compound	space group	case	method	remark	formation energy [eV per atom]	observed
Y5ScGa2O2	Amm2	-	LDA	doubtful: it includes the strain energy of another functional's geometry	-1.7	-
Na5PO4Te	P4/nmm	-	r2SCAN+D4	-	-2.0	-
Hf4VMoN4	Cm	-	PBEsol	-	-1.4	-
Cd4Zn4Se7Te	P3m1	-	PET-OMat-S (machine-learned potential)	-	-0.6	-
Mn3Se4	P63/m	ferromagnetically ordered	r2SCAN	-	-0.8	-
Hf3ZrIn2C2	P-3m1	-	PBEsol	-	-0.8	-
Lu3YO6	R-3	-	r2SCAN-L	doubtful: it includes the strain energy of another functional's geometry	-3.7	-
Zr2Ir2SnAl	P-6m2	-	HSE06	doubtful: it includes the strain energy of another functional's geometry	-0.8	-
In3Al2As3Sb2	Imm2	-	r2SCAN+D3(BJ)	doubtful: it includes the strain energy of another functional's geometry	-0.3	-
KBaGeO3F	P-6m2	-	LDA	doubtful: it includes the strain energy of another functional's geometry	-2.3	-
Cs2TlAs	Amm2	-	SevenNet-0 (machine-learned potential)	doubtful: it relaxed to a cell whose proportions differ from the given one's by over 8%	-0.4	-
TaTiSn2Se8	C2/m	-	r2SCAN	-	-0.7	-
PbCdSe2	C2/m	-	PBEsol	-	-0.5	-
Cd6S5Te	R3	-	r2SCAN	-	-0.7	-
Zn5OTe4	I-4	-	HSE06	-	-0.7	-
ordered CdS0.75Te0.25	C2/m	-	BLYP	doubtful: it includes the strain energy of another functional's geometry	-0.4	-
Si3CGe2	P-4m2	-	MACE-MPA-0 (machine-learned potential)	doubtful: it relaxed to a cell whose proportions differ from the given one's by over 8%	0.2	-
In3S4	C2/m	-	revTPSS	doubtful: it includes the strain energy of another functional's geometry	-0.5	-
C10H6I6N2O2	P-1	-	SevenNet-0+D3(BJ) (machine-learned potential)	doubtful: it relaxed to a cell whose proportions differ from the given one's by over 8%	-0.2	-
iron monosulfide (FeS)	P63/mmc	-	r2SCAN	doubtful: a missing or small moment may come from starting with too little spin, or none	-0.1	FeS (pyrrhotite-α): formation enthalpy -100 kJ/mol (298 K)
MnGeS4	C2/m	-	r2SCAN	doubtful: it includes the strain energy of another functional's geometry	-0.5	-
Li4HF3	Pm-3m	-	RPA@r2SCAN	-	-2.5	-
SrRhO3	P63/mmc	-	MACE-MPA-0 (machine-learned potential)	-	-1.7	-
Mg2Al2S2Se3	P-3m1	-	rev-vdW-DF2	-	-1.2	-